Computed values

Within PBE0-D3(BJ)/SMD//B3LYP-D4, the aqueous Si(SiH3)3-H + NH2O⁻ reaction (Si-H cleavage, Si cluster model) (1 M etchant, 3 more waters treated explicitly, associative channel) (remark: this method missed its lab check; the change with temperature is unreliable) is found to have a per-bond log10 TST rate (rate in s⁻¹) for 1 M etchant at T = 80 °C of -0.3.